DFT results

IrCu3(001) surface (#62)
functional: DFT (r2SCAN)
workfunction: 4.66 eV

Sr7Zr(BO3)6 (#148)
functional: the RPA on formation and cohesion (on r2SCAN's orbitals)
remark: from hcp Zr
formation energy E_f at the RPA level: -3.15 eV atom⁻¹

YMn2Si2 (#139)
functional: DFT (r2SCAN)
formation enthalpy: -0.63 eV atom⁻¹

V4AlSn (Cmmm)
functional: DFT (r2SCAN)
compression modulus: 111 GPa